* A15 Nb3Ge (Pm-3n), V substituting for Nb, 1 in 24: r2SCAN+rVV10 electronic DOS in a window of about ±0.4 eV centered on the Fermi energy 1.040 states/eV per atom
* GaY₆Te₅ (No. 12): r2SCAN+D3(BJ)-ATM electronic DOS in a window of about ±0.4 eV centered on the Fermi energy 0.420 states/eV per atom
* GaAl5N5P (Cm), C substituting for N (site 2 of 5), 1 in 15: DFT (r2SCAN) (remark: doubtful) total spin moment per cell 0.333 μB, maximum local spin moment 0.050 μB
* Ge₄SSe₂Te (No. 6), 2D form, 1 layer: r2SCAN+rVV10+SOC ionisation energy 4.7 eV
* macedonite (lead titanium oxide), lead-site gallium, 25% Ga: mBJ total spin moment per cell 1 μB, maximum local spin moment 0.448 μB
* Hf2ZrN2 (R3m): DFT (r2SCAN) electronic DOS in a window of about ±0.4 eV centered on the Fermi energy 0.569 states/eV per atom
* Zn₂CdMg₂Te₅ (No. 119), magnesium-site sodium, 1 in 6: DFT (r2SCAN) calculated maximum gap around the Fermi energy 1.845 eV, calculated E_LUMO − E_HOMO 0.000 eV
* BiAlS₂ (11-20) surface (No. 166), 5.2 Å film: DFT (r2SCAN) avg. NN distance r_NN 2.413 Å, geometric slab thickness excluding atomic radii 3.725 Å, minimum atomic pair distance r_min 2.248 Å
* Al₅NiCo₂ (No. 107): v2-sregTM electronic DOS in a window of about ±0.2 eV centered on the Fermi energy 0.535 states/eV per atom
* Al₇Ag₃Y₃Ge (No. 1), far pair: r2SCAN+SOC electronic DOS in a window of about ±0.4 eV centered on the Fermi energy 0.368 states/eV per atom
* Sn₂Zn₃O₇ (No. 36), neutral interstitial hydrogen atom, 48-atom cell, from the pure elements: MACE-MPA-0 (machine-learned potential) formation energy -0.3 eV
* GaPtSi (101) surface (No. 129), 10.1 Å film: rev-vdW-DF2 work function φ 4.9 eV
* HgSnCs₂Br₆ (No. 225), neutral tin vacancy, 40-atom cell: r2SCAN+D3(BJ) (remark: doubtful: the moment doesn't fit the electron count, so bands are partly filled on this k-mesh) total spin moment per cell 1 μB, maximum local spin moment 0.073 μB
* Ti6Ga2O (Fm-3m), (111) surface, 4.6 Å film: SG4 calculated electronic band gap 0.0 eV
* Cu₂MgSe₂, (11-20)-oriented slab, about 8 Å thick (on the ordered crystal's own axes), with Te for the outermost Se: DFT-PBEsol avg. NN distance r_NN 2.463 Å, thickness between the outermost atoms 6.759 Å, substituent–host NN distance in the slab 2.530 Å
* Ga₄TeSeS₂ (No. 8): PET-OMAD-S+D3(BJ) (machine-learned potential) polycrystalline shear modulus in the Voigt-Reuss-Hill approximation 22.90 GPa, Hill-averaged Young's modulus 57.04 GPa, Poisson's ratio (Voigt–Reuss–Hill average) 0.245
* BiGaZn (No. 216), neutral gallium vacancy, 24-atom cell, from the pure elements: mBEEF (remark: doubtful: it includes the strain energy of another functional's geometry) formation energy 0.1 eV
* Al₂Ga₂InP₅ (010) surface (No. 8), 7.8 Å film: DFT-PBEsol calculated lowest direct band-gap energy E_dir 1.443 eV
* Sn₂Hf₂S₅Se₃ (No. 156), tin-site indium (next to 3 S and 3 Se), 1 in 6: vdW-DF-C09 (remark: doubtful: it includes the strain energy of another functional's geometry) energy of substitution 0.4 eV
* NiCo₄Ru₄Fe (No. 83): TM (remark: doubtful) net spin moment 1.0 Bohr magnetons per atom
* ordered Hf₀.₅Zr₀.₅Ag (110) surface (No. 99), 12.1 Å film: rev-vdW-DF2 work function φ 4.4 eV
* Hf₄CN₃ (11-20) surface (No. 164), 7.9 Å film: hybrid DFT (HSE06) electronic DOS in a window of about ±0.2 eV centered on the Fermi energy 0.388 states/eV per atom
* ScSrSb (No. 139), neutral antimony vacancy, 30-atom cell: MS-PBEl electronic DOS in a window of about ±0.4 eV centered on the Fermi energy 1.100 states/eV per atom
* Rb₂Po₃ (No. 9), neutral rubidium vacancy (site 2 of 2), 30-atom cell, Rb-rich: hybrid DFT (HSE06) (remark: doubtful: it includes the strain energy of another functional's geometry) formation energy 2.6 eV
* SbAlTe₃ (100) surface (No. 2), 8.1 Å film: N12-SX calculated electronic band gap 1.8 eV
* TiCa₂SiSe₂O₁₂ (No. 5): DFT-PBEsol mean atomic volume 12 A^3/atom
* GaKPH (No. 156), phosphorus-site arsenic, 11.1% As: hybrid DFT (HSE06) unit-cell edge length a 3.941 Å, length of lattice vector c 6.053 Å, average distance from the dopant site to its 3 nearest neighbors 2.470 Å, relative variation of the volume per atom 0.770 %
* Zr₆NO (No. 155), oxygen-site sulfur, 1 in 4: DFT (r2SCAN) electronic DOS in a window of about ±0.4 eV centered on the Fermi energy 0.646 states/eV per atom
* RuLaBa₂O₆ (No. 2), lanthanum-site zirconium, 1 in 4: DFT (r2SCAN) (remark: not the ground state) energy of substitution -1.2 eV
* ScCu8Sn3 (P3m1), neutral Cu vacancy (site 4 of 4), 36-atom cell, from the pure elements: DFT (r2SCAN) formation energy 0.7 eV
* GeSiC (No. 109): hybrid DFT (HSE06) electronic DOS in a window of about ±0.4 eV centered on the Fermi energy 0.073 states/eV per atom
* BiMgO₃ (No. 146): DFT (r2SCAN) unit-cell edge length a 5.542 Å, length of lattice vector c 14.22 Å